According to ωB97M-V/SMD//B3LYP-D4, OH⁻ attack on Ge(SiH<sub>3</sub>)<sub>3</sub>–H (molecular model of SiGe) in water with rupture of the Ge–H bond (1 M etchant, +3 explicit H2O, direct reaction, no adduct formed) (remark: this method missed its lab check; the change with temperature is unreliable; ωB97M-V's barriers for Ge and SiGe are far above those from measured etch rates) has a Gibbs energy barrier at 80 °C (largest rise from the reactants or any minimum reached first) of 134.4 kJ/mol and a log10 of the Eyring rate per bond in s⁻¹ (80 °C, 1 mol/L of etchant) of -7.0.
According to ωB97M-V/SMD//B3LYP-D4, hydrolytic Si–N scission mediated by aqueous NH<sub>3</sub> in a SiF<sub>3</sub>-N(SiH<sub>3</sub>)<sub>2</sub> cluster representing silicon nitride (associative pathway, 3 additional explicit waters, etchant concentration 1 mol/L) (remark: this method missed its lab check; the change with temperature is unreliable; ωB97M-V's Si-N barriers are far below those from measured etch rates) has a Gibbs energy barrier at 80 °C (largest rise from the reactants or any minimum reached first) of 58.3 kJ/mol and a log10 of the Eyring rate per bond in s⁻¹ (80 °C, 1 mol/L of etchant) of 4.2.
According to ωB97M-V/SMD//B3LYP-D4, the aqueous cleavage of the Si-Si bond of SiH(SiH3)2-SiH3 (a cluster model of silicon) by water (helped by H3PO4) (3 further explicit waters, etchant at 1 mol/L, associative path) (remark: this method missed its lab check; the change with temperature is unreliable) has a Gibbs energy barrier at 80 °C (largest rise from the reactants or any minimum reached first) of 172.8 kJ/mol, a log10 of the Eyring rate per bond in s⁻¹ (80 °C, 1 mol/L of etchant) of -12.7, a Gibbs energy barrier at 160 °C (largest rise from the reactants or any minimum reached first) of 189.0 kJ/mol and a log10 of the Eyring rate per bond in s⁻¹ (160 °C, 1 mol/L of etchant) of -9.8.
According to ωB97M-V/SMD//B3LYP-D4, the breaking of the Si-O bond in a cluster model of SiO<sub>2</sub>, Si(OSiH<sub>3</sub>)<sub>2</sub>F-OSiH<sub>3</sub>, by HF with H<sub>3</sub>O⁺ participation in the aqueous phase (1 M pre-complexed etchant, +3 explicit H2O, associative route) (remark: this method missed its lab check; the change with temperature is unreliable) has a Gibbs energy barrier at 80 °C (largest rise from the reactants or any minimum reached first) of 75.3 kJ/mol and a log10 of the Eyring rate per bond in s⁻¹ (80 °C, 1 mol/L of preassociated etchant) of 1.7.
According to ωB97M-V/SMD//B3LYP-D4, the aqueous cleavage of the B-O bond of B(OH)2-OPO(OH)2 (a cluster model of borophosphosilicate glass) by OH⁻ (associative pathway, 3 additional explicit waters, etchant concentration 1 mol/L) (remark: this method missed its lab check; the change with temperature is unreliable) has a Gibbs energy barrier at 80 °C (largest rise from the reactants or any minimum reached first) of 24.5 kJ/mol and a log10 of the Eyring rate per bond in s⁻¹ (80 °C, 1 mol/L of etchant) of 9.2.
According to ωB97M-V/SMD//B3LYP-D4, the attack by water, facilitated by aqueous H<sub>2</sub>PO<sub>4</sub>⁻, that cleaves the Si–N linkage of a Si(NH<sub>2</sub>)<sub>2</sub>(OH)-NHSiH<sub>3</sub> cluster representing silicon nitride (associative pathway, 3 additional explicit waters, etchant concentration 1 mol/L) (remark: this method missed its lab check; the change with temperature is unreliable; probably overstates the barrier, as another protonated group would leave first; ωB97M-V's Si-N barriers are far below those from measured etch rates) has a Gibbs energy barrier at 80 °C (largest rise from the reactants or any minimum reached first) of 50.4 kJ/mol, a log10 of the Eyring rate per bond in s⁻¹ (80 °C, 1 mol/L of etchant) of 5.4, a Gibbs energy barrier at 160 °C (largest rise from the reactants or any minimum reached first) of 52.1 kJ/mol and a log10 of the Eyring rate per bond in s⁻¹ (160 °C, 1 mol/L of etchant) of 6.7.
According to ωB97M-V/SMD//B3LYP-D4, the aqueous cleavage of the Si-O bond of Si(OH)3-OSO2OH (a cluster model of SiO2 in sulfuric acid) by OH⁻ (associative pathway, 3 additional explicit waters, etchant concentration 1 mol/L) (remark: this method missed its lab check; the change with temperature is unreliable) has a Gibbs energy barrier at 80 °C (largest rise from the reactants or any minimum reached first) of 42.7 kJ/mol and a log10 of the Eyring rate per bond in s⁻¹ (80 °C, 1 mol/L of etchant) of 6.6.
At the ωB97M-V/SMD//B3LYP-D4 level, the reaction of NH<sub>2</sub>OH, via its O atom, with the SiO<sub>2</sub> cluster model SiF<sub>3</sub>-OSi(OH)<sub>3</sub> that breaks the Si–O bond in aqueous solution (associative pathway, 3 additional explicit waters, etchant concentration 1 mol/L) (remark: this method missed its lab check; the change with temperature is unreliable; a lower path may exist) shows a Gibbs energy barrier at 80 °C (largest rise from the reactants or any minimum reached first) of 43.4 kJ/mol and a log10 of the Eyring rate per bond in s⁻¹ (80 °C, 1 mol/L of etchant) of 6.4.
At the ωB97M-V/SMD//B3LYP-D4 level, the bond-cleaving attack of water, assisted by ethylenediamine (en), on the Si–N bond of the Si3N4 cluster model Si(NH<sub>2</sub>)<sub>3</sub>-N(SiH<sub>3</sub>)<sub>2</sub> in the aqueous phase (associative pathway, 3 additional explicit waters, etchant concentration 1 mol/L) (remark: this method missed its lab check; the change with temperature is unreliable; probably overstates the barrier, as another protonated group would leave first; ωB97M-V's Si-N barriers are far below those from measured etch rates) shows a Gibbs energy barrier at 80 °C (largest rise from the reactants or any minimum reached first, even off the path) of 90.5 kJ/mol and a log10 of the Eyring rate per bond in s⁻¹ (80 °C, 1 mol/L of etchant) of -0.5.
According to ωB97M-V/SMD//B3LYP-D4, neutral aqueous hydrolysis of Zr(OH)<sub>3</sub>–OZr(OH)<sub>3</sub> (a cluster mimicking ZrO<sub>2</sub>) at the Zr–O bond (model with 3 extra explicit waters, bond hydrolysis in pure water) (remark: this method missed its lab check; the change with temperature is unreliable; the metal has fewer neighbors than in many solids, so may react far more easily than its film; the metal may hold too few waters; ωB97M-V's barriers on metals are below measured ones; forms with a further bridge, which can be much lower, were left out) has a Gibbs energy barrier at 80 °C (largest rise from the reactants or any minimum reached first) of 55.8 kJ/mol, a log10 of the Eyring rate per bond in s⁻¹ (80 °C, in pure water) of 4.6, a Gibbs energy barrier at 160 °C (largest rise from the reactants or any minimum reached first) of 58.1 kJ/mol and a log10 of the Eyring rate per bond in s⁻¹ (160 °C, in pure water) of 6.0.
At the ωB97M-V/SMD//B3LYP-D4 level, the aqueous cleavage of the Si-F bond of SiF3-F by H3PO4 (3 further explicit waters, etchant at 1 mol/L, associative path) (remark: this method missed its lab check; the change with temperature is unreliable) shows a Gibbs energy barrier at 80 °C (largest rise from the reactants or any minimum reached first) of 56.8 kJ/mol, a log10 of the Eyring rate per bond in s⁻¹ (80 °C, 1 mol/L of etchant) of 4.5, a Gibbs energy barrier at 160 °C (largest rise from the reactants or any minimum reached first) of 62.9 kJ/mol and a log10 of the Eyring rate per bond in s⁻¹ (160 °C, 1 mol/L of etchant) of 5.4.
According to ωB97M-V/SMD//B3LYP-D4, the Si-N hydrolysis step in acidic wet etching of SiCN (modeled by the Si(NH<sub>2</sub>)<sub>3</sub>-N(CH<sub>3</sub>)SiH<sub>3</sub> cluster) with aqueous H<sub>3</sub>O⁺ (associative pathway, 3 additional explicit waters, etchant concentration 1 mol/L) (remark: this method missed its lab check; the change with temperature is unreliable; probably overstates the barrier, as another protonated group would leave first; ωB97M-V's Si-N barriers are far below those from measured etch rates) has a Gibbs energy barrier at 80 °C (largest rise from the reactants or any minimum reached first) of 71.3 kJ/mol, a log10 of the Eyring rate per bond in s⁻¹ (80 °C, 1 mol/L of etchant) of 2.3, a Gibbs energy barrier at 160 °C (largest rise from the reactants or any minimum reached first) of 73.8 kJ/mol and a log10 of the Eyring rate per bond in s⁻¹ (160 °C, 1 mol/L of etchant) of 4.1.
According to ωB97M-V/SMD//B3LYP-D4, the aqueous oxidation of the Ge-Si bond of Ge(SiH3)(OH)2-SiH3 (a cluster model of SiGe) by ClO⁻ (3 further explicit waters, etchant at 1 mol/L, multistep oxidation) (remark: this method missed its lab check; the change with temperature is unreliable; ωB97M-V's barriers for Ge and SiGe are far above those from measured etch rates) has a Gibbs energy barrier at 80 °C (largest rise from the reactants or any minimum reached first) of 53.3 kJ/mol and a log10 of the Eyring rate per bond in s⁻¹ (80 °C, 1 mol/L of etchant) of 5.0.
According to ωB97M-V/SMD//B3LYP-D4, ethylenediamine-promoted Ge–Si bond hydrolysis of the SiGe cluster model Ge(SiH<sub>3</sub>)(OH)<sub>2</sub>-SiH<sub>3</sub> in water (associative pathway, 3 additional explicit waters, etchant concentration 1 mol/L) (remark: this method missed its lab check; the change with temperature is unreliable; ωB97M-V's barriers for Ge and SiGe are far above those from measured etch rates) has a Gibbs energy barrier at 80 °C (largest rise from the reactants or any minimum reached first) of 105.0 kJ/mol and a log10 of the Eyring rate per bond in s⁻¹ (80 °C, 1 mol/L of etchant) of -2.7.
At the ωB97M-V/SMD//B3LYP-D4 level, the rupture of the Ge–H bond in GeH(GeH<sub>3</sub>)<sub>2</sub>-H (a cluster representing germanium) on reaction with HF<sub>2</sub>⁻ in aqueous medium (1 M etchant, +4 explicit H2O, direct reaction, no adduct formed) (remark: this method missed its lab check; the change with temperature is unreliable; ωB97M-V's barriers for Ge and SiGe are far above those from measured etch rates) shows a Gibbs energy barrier at 80 °C (largest rise from the reactants or any minimum reached first) of 142.0 kJ/mol and a log10 of the Eyring rate per bond in s⁻¹ (80 °C, 1 mol/L of etchant) of -8.1.
According to ωB97M-V/SMD//B3LYP-D4, the reaction Si(SiH<sub>3</sub>)<sub>2</sub>(OH)-SiH<sub>3</sub> + H2O (Si-Si cleavage, aqueous, Si cluster model) (pure water, 3 explicit water molecules added, via the associative pathway) (remark: this method missed its lab check; the change with temperature is unreliable) has a Gibbs energy barrier at 80 °C (largest rise from the reactants or any minimum reached first) of 114.1 kJ/mol, a log10 of the Eyring rate per bond in s⁻¹ (80 °C, in pure water) of -4.0, a Gibbs energy barrier at 160 °C (largest rise from the reactants or any minimum reached first) of 127.5 kJ/mol and a log10 of the Eyring rate per bond in s⁻¹ (160 °C, in pure water) of -2.4.
At the ωB97M-V/SMD//B3LYP-D4 level, Si–Sn bond cleavage in SiF<sub>3</sub>-SnH<sub>3</sub> (a cluster model of SiGeSn) by HF in aqueous solution (associative pathway, 3 additional explicit waters, etchant concentration 1 mol/L) (remark: this method missed its lab check; the change with temperature is unreliable) shows a Gibbs energy barrier at 80 °C (largest rise from the reactants or any minimum reached first) of 69.7 kJ/mol and a log10 of the Eyring rate per bond in s⁻¹ (80 °C, 1 mol/L of etchant) of 2.6.
At the ωB97M-V/SMD//B3LYP-D4 level, the aqueous cleavage of the Si-N bond of Si(OH)2F-NHSiH3 (a cluster model of silicon nitride) by HF with H3O⁺ (3 further explicit waters, etchant at 1 mol/L, its parts already together, associative path) (remark: this method missed its lab check; the change with temperature is unreliable; ωB97M-V's Si-N barriers are far below those from measured etch rates) shows a Gibbs energy barrier at 80 °C (largest rise from the reactants or any minimum reached first) of 48.1 kJ/mol and a log10 of the Eyring rate per bond in s⁻¹ (80 °C, 1 mol/L of preassociated etchant) of 5.8.
According to ωB97M-V/SMD//B3LYP-D4, the aqueous cleavage of the Ge-Si bond of Ge(SiH3)F2-SiH3 (a cluster model of SiGe) by HF (3 further explicit waters, etchant at 1 mol/L, direct path with no adduct) (remark: this method missed its lab check; the change with temperature is unreliable; ωB97M-V's barriers for Ge and SiGe are far above those from measured etch rates) has a Gibbs energy barrier at 80 °C (largest rise from the reactants or any minimum reached first) of 170.2 kJ/mol and a log10 of the Eyring rate per bond in s⁻¹ (80 °C, 1 mol/L of etchant) of -12.3.
According to ωB97M-V/SMD//B3LYP-D4, the aqueous cleavage of the Ge-O bond of GeH(GeH3)2-OH (a cluster model of germanium) by HF2⁻ (associative pathway, 3 additional explicit waters, etchant concentration 1 mol/L) (remark: this method missed its lab check; the change with temperature is unreliable) has a Gibbs energy barrier at 80 °C (largest rise from the reactants or any minimum reached first) of 59.8 kJ/mol and a log10 of the Eyring rate per bond in s⁻¹ (80 °C, 1 mol/L of etchant) of 4.0.
At the ωB97M-V/SMD//B3LYP-D4 level, the reaction of the GeO<sub>2</sub> model cluster Ge(OH)<sub>3</sub>-OGe(OH)<sub>3</sub> with two molecules of HF in water that breaks the Ge–O bond (1 M pre-complexed etchant, +3 explicit H2O, associative route) (remark: this method missed its lab check; the change with temperature is unreliable) shows a Gibbs energy barrier at 80 °C (largest rise from the reactants or any minimum reached first) of 48.4 kJ/mol and a log10 of the Eyring rate per bond in s⁻¹ (80 °C, 1 mol/L of preassociated etchant) of 5.7.
At the ωB97M-V/SMD//B3LYP-D4 level, the aqueous oxidation of the Ge-Ge bond of Ge(GeH3)2F-GeH3 (a cluster model of germanium) by HO2⁻ (3 further explicit waters, etchant at 1 mol/L, multistep oxidation) (remark: this method missed its lab check; the change with temperature is unreliable; ωB97M-V's barriers for Ge and SiGe are far above those from measured etch rates) shows a Gibbs energy barrier at 80 °C (largest rise from the reactants or any minimum reached first) of 86.4 kJ/mol and a log10 of the Eyring rate per bond in s⁻¹ (80 °C, 1 mol/L of etchant) of 0.1.
According to ωB97M-V/SMD//B3LYP-D4, the aqueous cleavage of the Si-O bond of Si(OH)F2-OSiH3 (a cluster model of SiO2) by HF2⁻ (4 further explicit waters, etchant at 1 mol/L, associative path) (remark: this method missed its lab check; the change with temperature is unreliable) has a Gibbs energy barrier at 80 °C (largest rise from the reactants or any minimum reached first, even off the path) of 36.3 kJ/mol and a log10 of the Eyring rate per bond in s⁻¹ (80 °C, 1 mol/L of etchant) of 7.5.
According to ωB97M-V/SMD//B3LYP-D4, hydrolytic Si–N scission mediated by aqueous H<sub>3</sub>PO<sub>4</sub> in a Si(NHSiH<sub>3</sub>)(OH)<sub>2</sub>-NHSiH<sub>3</sub> cluster representing silicon nitride (associative pathway, 3 additional explicit waters, etchant concentration 1 mol/L) (remark: this method missed its lab check; the change with temperature is unreliable; ωB97M-V's Si-N barriers are far below those from measured etch rates) has a Gibbs energy barrier at 80 °C (largest rise from the reactants or any minimum reached first, even off the path) of 63.1 kJ/mol, a log10 of the Eyring rate per bond in s⁻¹ (80 °C, 1 mol/L of etchant) of 3.5, a Gibbs energy barrier at 160 °C (largest rise from the reactants or any minimum reached first, even off the path) of 81.1 kJ/mol and a log10 of the Eyring rate per bond in s⁻¹ (160 °C, 1 mol/L of etchant) of 3.2.
According to ωB97M-V/SMD//B3LYP-D4, the aqueous oxidation of the Si-Si bond of SiH2(OH)-Si(SiH3)2GeH3 (a cluster model of SiGe) by peracetic acid (extra explicit H2O: 3, etchant: 1 mol/L, reaction type: multistep oxidation) (remark: this method missed its lab check; the change with temperature is unreliable) has a Gibbs energy barrier at 80 °C (largest rise from the reactants or any minimum reached first) of 91.3 kJ/mol and a log10 of the Eyring rate per bond in s⁻¹ (80 °C, 1 mol/L of etchant) of -0.6.
According to ωB97M-V/SMD//B3LYP-D4, the aqueous cleavage of the Ga-As bond of Ga(OH)2(H2O)-AsH2 (a cluster model of GaAs) by water (2 further explicit waters, in pure water, hydrolysis) (remark: this method missed its lab check; the change with temperature is unreliable; the metal has fewer neighbors than in many solids, so may react far more easily than its film; the metal may hold too few waters; ωB97M-V's barriers on metals are below measured ones) has a Gibbs energy barrier at 80 °C (largest rise from the reactants or any minimum reached first) of 91.3 kJ/mol, a log10 of the Eyring rate per bond in s⁻¹ (80 °C, in pure water) of -0.6, a Gibbs energy barrier at 160 °C (largest rise from the reactants or any minimum reached first) of 106.8 kJ/mol and a log10 of the Eyring rate per bond in s⁻¹ (160 °C, in pure water) of 0.1.
At the ωB97M-V/SMD//B3LYP-D4 level, the aqueous cleavage of the Si-H bond of SiH(GeH3)F-H (a cluster model of SiGe) by HF2⁻ (3 further explicit waters, etchant at 1 mol/L, associative path) (remark: this method missed its lab check; the change with temperature is unreliable) shows a Gibbs energy barrier at 80 °C (largest rise from the reactants or any minimum reached first) of 66.7 kJ/mol and a log10 of the Eyring rate per bond in s⁻¹ (80 °C, 1 mol/L of etchant) of 3.0.
At the ωB97M-V/SMD//B3LYP-D4 level, the aqueous cleavage of the Si-O bond of SiF3-OSi(OH)3 (a cluster model of SiO2) by water (helped by NH4⁺) (associative pathway, 3 additional explicit waters, etchant concentration 1 mol/L) (remark: this method missed its lab check; the change with temperature is unreliable) shows a Gibbs energy barrier at 80 °C (largest rise from the reactants or any minimum reached first) of 52.0 kJ/mol and a log10 of the Eyring rate per bond in s⁻¹ (80 °C, 1 mol/L of etchant) of 5.2.
According to ωB97M-V/SMD//B3LYP-D4, GeO<sub>2</sub> etching by aqueous HF<sub>2</sub>⁻ plus NH<sub>4</sub>⁺ (cluster Ge(OH)<sub>3</sub>-OGe(OH)<sub>3</sub>, Ge-O bond broken) (1 M pre-complexed etchant, +3 explicit H2O, associative route) (remark: this method missed its lab check; the change with temperature is unreliable) has a Gibbs energy barrier at 80 °C (largest rise from the reactants or any minimum reached first) of 33.4 kJ/mol and a log10 of the Eyring rate per bond in s⁻¹ (80 °C, 1 mol/L of preassociated etchant) of 7.9.
At the ωB97M-V/SMD//B3LYP-D4 level, the wet-chemical oxidation of the silicon–germanium bond in SiH<sub>3</sub>–GeH<sub>3</sub> (SiGe cluster model) by aqueous peracetic acid (one-step oxidation, [etchant] = 1 M, 3 extra explicit H2O) (remark: this method missed its lab check; the change with temperature is unreliable; ωB97M-V's barriers for Ge and SiGe are far above those from measured etch rates) shows a Gibbs energy barrier at 80 °C (largest rise from the reactants or any minimum reached first) of 124.2 kJ/mol and a log10 of the Eyring rate per bond in s⁻¹ (80 °C, 1 mol/L of etchant) of -5.5.
According to ωB97M-V/SMD//B3LYP-D4, the aqueous cleavage of the Si-Si bond of SiH(OH)-Si on an edge of a ten-atom cage cut from silicon and capped with H, as on a (100) face (a cluster model of silicon) by HF2⁻ (3 further explicit waters, etchant at 1 mol/L, associative path) (remark: this method missed its lab check; the change with temperature is unreliable; the vibrations don't confirm a saddle) has a Gibbs energy barrier at 80 °C (largest rise from the reactants or any minimum reached first) of 62.5 kJ/mol and a log10 of the Eyring rate per bond in s⁻¹ (80 °C, 1 mol/L of etchant) of 3.6.
At the ωB97M-V/SMD//B3LYP-D4 level, Ga–Sb bond cleavage in GaCl<sub>2</sub>(H<sub>2</sub>O)-SbH<sub>2</sub> (a cluster model of GaSb) by HBr in aqueous solution (3 additional explicit water molecules, 1 M preassociated etchant, incoming ligand binds to the metal first) (remark: this method missed its lab check; the change with temperature is unreliable; the metal has fewer neighbors than in many solids, so may react far more easily than its film; the metal may hold too few waters; ωB97M-V's barriers on metals are below measured ones) shows a Gibbs energy barrier at 80 °C (largest rise from the reactants or any minimum reached first) of 76.3 kJ/mol and a log10 of the Eyring rate per bond in s⁻¹ (80 °C, 1 mol/L of preassociated etchant) of 1.6.